Computed values

formula & system & theory & remark & E_ads,nl (nonlocal dispersion part of the adsorption energy) [eV] \\
\hline
HNMe2 adsorbed on fluorinated rutile GeO2(110), with 5.6 terminal F and 5.6 bridging F per nm² & coverage 0.93 per nm², intact & r²SCAN+rVV10 & the gap nearly closes, so it's sensitive to the cell and method & -0.23 \\
Hf(NMe2)4 adsorbed on fluorinated anatase TiO2(101), with 5.2 terminal F and 5.2 bridging F per nm² & molecularly adsorbed at 0.86 per nm² & r²SCAN+rVV10 & the gap nearly closes, so it's sensitive to the cell and method; at best metastable, as a reacted form is lower in r2SCAN+rVV10 & -0.70 \\
AlEt3 adsorbed on fluorinated rutile SnO2(110), with 4.7 terminal F and 4.7 bridging F per nm² & coverage 0.78 per nm², reacted: its Al on 2 F, rearranged, and in the adsorbate 1 Al-C bond opened and 1 C-C bond formed & r²SCAN+rVV10 & electrons probably enter the slab's conduction band, so it's sensitive to the cell and method & -0.47 \\
HBr on an initially clean (100) surface of TaC & coverage 0.78 per nm², reacted: split into Br (on Ta) and H (on Ta), 1 Br-H bond opened & r²SCAN+rVV10 & - & -0.17 \\